First-principles data

NiWO4 (001) [P2/c], t_film = 9.8 Å | DFT (PBEsol) (remark: not the ground state) | average nearest-neighbour interatomic distance: 1.847 Å | slab thickness between the outermost nuclei: 9.036 Å | smallest interatomic separation: 1.768 Å
Sb2S3 [Pnma], 2D sheet, 1 monolayer | PBE+D3(BJ) | average nearest-neighbour interatomic distance: 2.527 Å | thickness between the outermost atoms: 5.139 Å | length of lattice vector a: 3.824 Å | unit cell dimension b: 10.59 Å
L1₀-ordered AgAu (101), t_film = 9.6 Å | DFT (PBE) | average nearest-neighbour interatomic distance: 2.904 Å | slab thickness between the outermost nuclei: 7.227 Å | smallest interatomic separation: 2.889 Å
CdZn2S3 [I-4m2], (100) surface, 7.9 Å film | DFT (PBE) | average nearest-neighbour interatomic distance: 2.347 Å | slab thickness between the outermost nuclei: 6.360 Å | smallest interatomic separation: 2.299 Å